When the dissociation of adsorbed HCOOH into adsorbed HCOO and H on the Rh(211) surface precovered with 1.7 MeCp ligands per nm² (1.78 nm² cell) is calculated with harmonic transition-state theory on RPBE//rev-vdW-DF2 (remark: the layer has a lower arrangement that the search missed; any barrier to entering the layer is left out), the log10 of the probability of reaction per impinging gas molecule at 300 °C, provided the layer does not block it is -1.9.

When Ruddlesden-Popper Sr5Ti4O13 with 1 Ba for Sr in 2 formula units (stress-free, space group P1, the ideal Ruddlesden-Popper cell's axes a ≤ b) is calculated with PBEsol (remark: the same calculation in PBEsol on the r2SCAN+rVV10 structure missed its lab check), the clamped-ion permittivity ε_∞,a is 5.87, the electronic dielectric constant ε_∞ along b is 5.86 and the electronic (ion-clamped) permittivity along c is 5.68.

When gaseous Si(CF3)2 (name: bis(trifluoromethyl)silicon) is calculated with binary-encounter-Bethe (BEB) theory on G0W0 levels//ωB97X-D3(BJ) (remark: this method missed its lab check), the peak electron-impact total ionization cross section (TICS) is 12.8 Å².

When a nitrogen dangling bond with three Ga neighbours plus an added F atom, near the interface of Si3N4 grown on the polar faces of GaN (1.0 Å into the GaN from interface 2, the N face, (000-1), of GaN against Si3N4) is calculated with HSE06 (remark: one site in one model), the net spin polarization N↑ − N↓ in charge state 0 is 0.00 Bohr magnetons, the distance from the F atom to its nearest bonded neighbor, N, in the 0 charge state is 1.447 Å and the IAO charge of the F atom, charge state 0 is -0.21 e.

We ran PBEsol on HSE06 geometries on F on O's site next to Nb on Zr's site in monoclinic ZrO2 in P21/c (charge +1, spin 1/2, on the O site with 3 Zr at a mean 2.09 Å, about C1 symmetry, nucleus: Nb with 6 O at 1.99 to 2.22 Å and 1 F at 2.23 Å, part of the defect and with the most spin) and found that its integrated spin magnetization in the atom's Voronoi volume is 0.701 electrons.

We ran PBEsol on r²SCAN geometries on an Sn atom dissolved interstitially in amorphous In2O3 (Fermi level at mid-gap) (remark: not checked against measurements; a learned potential made the glass; the cell was lower at charge +3, which isn't counted) and found that its ground-state charge state is 4 e.

We ran HSE06 on Cu_i point defect near the interface of a-Al2O3 on a-InGaZn4O7 (1.8 Å into the amorphous Al2O3 from interface 1, bonded to 4 O at charge +3, bonded to 4 O at charge +1, Fermi level at the VBM of amorphous InGaZn4O7, against fcc Cu) (remark: one site in one model; not converged with the cell's size; a hybrid's energy for a metal is a doubtful reference; not checked against measurements) and found that its formation energy of the +3 charge state is -3.65 eV and its formation energy of the +2 charge state is -3.42 eV.

We ran RPBE//r²SCAN+rVV10 on the ligand transfer Cl* + CH3COOH → CH3COO* + HCl, which hands CH3COO to a top Mg atom (originally bonded to 5 Cl) on MgCl2 (10-14) (1.56 nm² cell) (remark: not checked against measurements) and found that its adsorption energy of the reactant in the initial state, negative when bound is -0.58 eV, its E_rxn, isolated reactants to isolated products is 0.15 eV, its reaction energy from the separated reactants to the adsorbed products, before desorption is 0.31 eV, its energy of the desorbed gaseous product relative to its adsorbed state is -0.17 eV and its ΔE_r between separated reactants and separated products, surface in its lowest-lying structure found is 0.28 eV.

We ran CCSD(T)//ωB97X-D3(BJ) on SiBr4 + CH3SH → SiBr3SCH3 + HBr (gas-phase protonolysis) (remark: the same calculation in ωB97M-V missed its lab check on activation energies; part of the path wasn't followed, so the barrier may be higher; its basis overbinds saddles with such heavy atoms, so the barrier is probably too low) and found that its H(TS) − H(separated reactants) at 298 K on the singlet (S = 0) surface is 116.8 kJ mol⁻¹.

We ran r2SCAN on an O atom (bonded to 1 In and 2 Ga; 3.79 Å from the defect) at an O vacancy (charge +2; the missing O was bonded to 2 Ga and 1 Zn; nearest metals Ga at 1.9 Å, Zn at 2.6 Å, Ga at 2.6 Å, Ga at 3.3 Å and Zn at 3.4 Å) in amorphous multicomponent oxide with In, Ga and Zn cations in a mole ratio of 1:3:2 (remark: such values missed their lab check; a learned potential made the glass) and found that its ¹⁷O quadrupolar coupling constant C_Q is 4.43 MHz and its electric field gradient asymmetry parameter is 0.83.

When an O atom (bonded to 2 Ga and 1 Zn; 3.37 Å from the defect) at interstitial H (charge -1; as a hydroxyl; nearest metals Zn at 2.5 Å, Ga at 2.5 Å, Zn at 2.5 Å, Ga at 2.7 Å and Zn at 3.0 Å) in amorphous multicomponent oxide with In, Ga and Zn cations in a mole ratio of 1:3:6 is calculated with r2SCAN (remark: not checked against measurements; a learned potential made the glass; metals trap two of the electrons, and in HSE06 such forms are almost never as stable as charge +1; includes a lasting rearrangement of the glass; without the cell's charged background, about 0.2 eV higher per unit of positive charge; with the core hole its sign may differ), the ΔE_B(O 1s, initial state) with respect to the pristine-film O average is 0.07 eV and the initial-state O 1s core-level shift (CLS) from the same atom's binding energy in the pristine structure is -0.07 eV.

We ran PBEsol on the band of the umbrella of CH3 bonded to N (mixed with the antisymmetric deformation of CH3 bonded to N; one mode per cell) at the reacting site after the step SiMe3(NMe2) → SiMe3* + NMe2* on Ru(0001), with a quarter layer of O in hcp hollows (2×2) (1.0 nm² cell) (remark: not checked against measurements; the product may have lower forms) and found that its IR intensity per cell with the field normal to the surface is 0.2 km/mol.

We ran r2SCAN on an O atom (bonded to 1 In, 1 Ga and 1 Zn; to 2 In, 1 Ga and 1 Zn without the defect; 3.61 Å from the defect) at interstitial H (charge -1; as a hydroxyl; nearest metals In at 2.6 Å, Ga at 2.8 Å, In at 2.9 Å, Ga at 3.0 Å and In at 3.1 Å) in amorphous multicomponent oxide with In, Ga and Zn cations in a mole ratio of 2:3:1 (remark: such values missed their lab check; a learned potential made the glass; metals trap two of the electrons, and in HSE06 such forms are almost never as stable as charge +1; includes a lasting rearrangement of the glass) and found that its ¹⁷O quadrupolar coupling constant C_Q is 4.42 MHz and its electric field gradient asymmetry parameter is 0.75.

When a Ga atom (bonded to 4 O; 2.51 Å from the defect) at interstitial H (charge -1; as H on metal; nearest metals Ga at 1.5 Å, Ga at 2.5 Å, Ga at 2.8 Å, Ga at 3.0 Å and Ga at 3.1 Å) in a-GaZnO (Ga:Zn = 2:1) is calculated with HSE06 on r²SCAN geometries (remark: such values missed their lab check; a learned potential made the glass; usually not the lowest form at this charge), the ⁷¹Ga quadrupole coupling constant (C_Q) is -7.6 MHz.

We ran one-shot HSE06 on r²SCAN+rVV10 orbitals and geometries on a free-standing wurtzite (P6_3mc) ZnO(0001) slab with 7 cation layers (2×2 cell, with 2 × (OH⁻ added on the positive face and H⁺ added on the negative face), doped with 1 Ca for Zn per 36 Å² cell, dopants in the outermost cation layer at the polarization's positive face) (remark: not checked against measurements; sensitive to the arrangement of H; the k-mesh can miss a band edge) and found that its ionization potential of the positively poled surface is 5.77 eV, its VBM depth below the vacuum level of the negative polar face is 5.77 eV, its electron affinity (EA) on the face with positive polarisation charge is 3.13 eV, its EA of the negatively polarized surface is 3.13 eV and its calculated bandgap energy (counting any surface states) is 2.64 eV.

When iridium at an interstitial site in α-quartz O2Si (charge +2, spin 1/2, about C1 symmetry, nucleus: O with 2 Si at 1.61 to 1.62 Å, 3.5 Å from the atom with the most spin) is calculated with r²SCAN on HSE06 geometries, the nuclear quadrupole coupling constant of ¹⁷O is -5.13 MHz and the integrated spin magnetization in the atom's Voronoi volume is 0.010 electrons.

When thermal ALD of Mo on Mo(111) from MoO2(acac)2, then B2H6 (doses: 10 Pa for 2 s then 100 Pa for 10 s, with 5 s purges, acac: acetylacetonate) is calculated with a mean-field microkinetic model on optB88-vdW//rev-vdW-DF2 (worse than guessing on published processes) (remark: this model missed its lab check; the precursor already loosens a ligand as it lands; the model has no sink for the precursor's carbon, so any that stays limits growth; saturation is unsure, as dense layers rebuild the surface; no growth of Mo, with solid B6O favoured; that may be false, as this functional puts deposition too far uphill), the net growth per cycle (GPC) of Mo at 100 °C is 0.00 atoms/nm² and the net growth per cycle (GPC) of Mo at 200 °C is 0.00 atoms/nm².

We ran HSE06 on r²SCAN+rVV10 geometries on the non-polar Pbcn phase of Hf0.5Zr0.5O2 with 6.25% of the cations replaced by Sr and 12.5% by Nb (stress-free, one quasi-random Hf13Zr13Nb4Sr2O64 cell) (remark: not checked against measurements) and found that its energy relative to the polar o-phase (Pca2_1) is -1.1 meV per formula unit.

We ran transition-state theory on PBEsol on a Si adatom on V(110) (remark: the same calculation in r2SCAN+rVV10 missed its lab check on barriers) and found that its single-path hopping rate in the most favorable direction at 25 °C is 1.1e+09 s⁻¹, its single-path hopping rate in the most favorable direction at 100 °C is 6e+09 s⁻¹, its single-path hopping rate in the most favorable direction at 250 °C is 4.2e+10 s⁻¹ and its single-path hopping rate in the most favorable direction at 400 °C is 1.2e+11 s⁻¹.

We ran harmonic transition-state theory on optB88-vdW//rev-vdW-DF2 on the reaction SiH2I* → SiHI* + H* on Si-terminated ZrSi2(021) (axes c < a < b) (remark: the same calculation in rev-vdW-DF2 missed its lab check on barriers; a pose with a barely broken bond is lower) and found that its log10 k_fwd (s⁻¹) at 200 °C is 7.2, its log10 k_fwd (s⁻¹) at 300 °C is 8.2 and its log10 k_fwd (s⁻¹) at 400 °C is 8.9.

We ran HSE06 on an iron–nitrogen defect pair (Fe_{Ga}–N_{O}) in beta-Ga2O3 in C2/m, #12 (charge +1, spin 5/2, on the Ga site with 6 O at a mean 2.00 Å and the O site with 3 Ga at a mean 1.87 Å, about Cs symmetry) and found that its total spin population on the Fe atoms is 4.28 electrons, its total spin population on the Ga atoms is 0.04 electrons, its total spin population on the N atoms is 0.10 electrons and its total spin population on the O atoms is 0.59 electrons.

When a Zn atom (bonded to 4 O; 3.82 Å from the defect) at an O vacancy holding two H (charge 0; as two H on metals; the missing O was bonded to 1 Ga and 3 Zn; nearest metals Ga at 1.8 Å, Zn at 2.0 Å, Zn at 2.7 Å, Zn at 2.8 Å and Zn at 3.1 Å) in a-GaZnO (Ga:Zn = 1:5) is calculated with r2SCAN (remark: not checked against measurements; a learned potential made the glass; with the core hole its sign may differ), the ΔE_B(Zn 1s, initial state) with respect to the pristine-film Zn average is -0.05 eV and the initial-state Zn 1s core-level shift (CLS) from the same atom's binding energy in the pristine structure is 0.25 eV.

We ran HISS + transition-state theory with r²SCAN prefactors on an O vacancy holding one H in amorphous In-Y oxide (In:Y = 5:1) (mean over sites) (remark: a learned potential made the glass; not checked against measurements; in r2SCAN it would probably ionise first at some sites) and found that its common logarithm of the jump frequency in s⁻¹, lowest-barrier step from H on a metal to a hydroxyl group, charge +1, 100 °C is -3.7, its common logarithm of the jump frequency in s⁻¹, lowest-barrier step from H on a metal to a hydroxyl group, charge +1, 250 °C is 1.1 and its common logarithm of the jump frequency in s⁻¹, lowest-barrier step from H on a metal to a hydroxyl group, charge +1, 400 °C is 3.8.

We ran r2SCAN on an O atom (bonded to 1 In and 3 Zn; 3.28 Å from the defect) at interstitial H (charge -1; as H on metal; nearest metals Zn at 1.7 Å, Zn at 1.7 Å, Zn at 2.1 Å, In at 3.4 Å and Zn at 3.5 Å) in a-InZnO (In:Zn = 1:1) (remark: such values missed their lab check; a learned potential made the glass; usually not the lowest form at this charge; includes a lasting rearrangement of the glass) and found that its ¹⁷O quadrupolar coupling constant C_Q is 3.01 MHz and its electric field gradient asymmetry parameter is 0.13.

We ran HSE06 on a tin–vacancy defect pair (Sn_{Ga}–Vac_{Ga}) in wurtzite GaN in P63mc, #186 (charge +1, spin 3/2, about Cs symmetry, nucleus: Ga with 4 N at 1.93 to 1.95 Å, 1.93 Å from the atom with the most spin, mean of 2 alike, the higher in isotropic coupling's size of 2 such) (remark: the ground state is unsure) and found that its ⁶⁹Ga nuclear quadrupole coupling eQV_zz/h is 9.45 MHz, its asymmetry parameter η is 0.34, its integrated spin magnetization in the atom's Voronoi volume is -0.005 electrons, its atomic s spin population ρ_s (PAW sphere) is -0.006 electrons, its p-projected spin magnetization within the atom's PAW sphere is -0.011 electrons and its N_d↑ − N_d↓ in the atom's PAW sphere is 0.009 electrons.

We ran r²SCAN with half a core hole on an O atom (neighbours Ga at 1.88 Å (which has 4 O), Zn at 1.97 Å (4 O), Ga at 2.00 Å (6 O)) in a-GaZnO (Ga:Zn = 1:1) (defect-free, quenched sample 7, 1 eV broadening, energy scale calibrated to ZnO's measured peak) (remark: not checked against measurements; a learned potential made the glass) and found that its O K-edge XANES peak height (absolute cross section, peak 1 of 2) is 1.43 Mb and its X-ray absorption cross-section σ at the 2nd of 2 O K-edge peaks is 0.86 Mb.

We ran PBEsol ΔSCF on r²SCAN+rVV10 geometries on a C atom (bonded to 3 H and N; one of 6 alike) of intact adsorbed SiH(NMe2)3 on pristine β-Si3N4(0001) (coverage 0.67 per nm²) (remark: not checked against measurements; the surface is metastable, as it has a lower form; at best metastable, as a reacted form is lower) and found that its ΔBE(C 1s) vs. C bonded to 3 H and N in SiH(NMe2)3(g) is 0.44 eV.

We ran HSE06 on an arsenic–magnesium defect pair (As_{Si}–Mg_{Si}) in 4H-CSi (4H polytype, charge 0, spin 1/2, on the quasi-cubic site of Si and the quasi-cubic site of Si, about C1 symmetry, nucleus: Mg with 4 C at 2.06 to 2.17 Å, part of the defect, 2.17 Å from the atom with the most spin) (remark: the isotropic part lacks core polarization) and found that its smallest-magnitude principal value of the ²⁵Mg hyperfine tensor is -3.04 MHz, its ²⁵Mg HFC principal component A_ii (middle in magnitude) is 7.36 MHz and its largest-magnitude principal value of the ²⁵Mg hyperfine tensor is 7.38 MHz.

When GeH4 + H2O2 → GeH3OOH + H2 (gas-phase protonolysis) is calculated with transition-state theory with Eckart tunneling on ωB97M-V//ωB97X-D3(BJ) (remark: this method missed its lab check on rates), the log10 rate constant (cm3 molecule-1 s-1, 100 °C, high-P limit) is -37.1, the log10 rate constant (cm3 molecule-1 s-1, 200 °C, high-P limit) is -32.0, the log10 rate constant (cm3 molecule-1 s-1, 300 °C, high-P limit) is -28.5 and the log10 rate constant (cm3 molecule-1 s-1, 400 °C, high-P limit) is -26.1.

We ran HSE06 on r²SCAN geometries on an O atom (bonded to 2 In and 1 Ga; 2.62 Å from the defect) at interstitial H (charge -1; as H on metal; nearest metals In at 1.8 Å, In at 2.2 Å, Ga at 2.7 Å, Zn at 2.8 Å and Ga at 2.9 Å) in amorphous multicomponent oxide with In, Ga and Zn cations in a mole ratio of 2:1:2 (remark: such values missed their lab check; a learned potential made the glass; usually not the lowest form at this charge) and found that its ¹⁷O quadrupolar coupling constant C_Q is 5.15 MHz.

We ran rev-vdW-DF2 on CHCC adsorbed on Al/Ru-terminated RuAl(110) and found that its shortest C–Ru bond length between adsorbate and surface is 1.95 Å, its shortest C–Al bond length between adsorbate and surface is 2.10 Å, its r_max(C–C), adsorbate-internal bonds is 1.41 Å and its d(C–H) in the adsorbate is 1.10 Å.

We ran rev-vdW-DF2 on nitrogen interstitial in the subsurface region of PtSi(011) (Si-terminated) (axes b < a < c, 1.3 N atoms/nm², most stable site up to 2.37 Å deep) (remark: this method missed its lab check on pure metals; a whole plane shifted sideways, so it may depend on the slab's size; reference state: metastable, as a structure with a displaced host atom lies lower) and found that its energy relative to adsorbed N is -0.18 eV.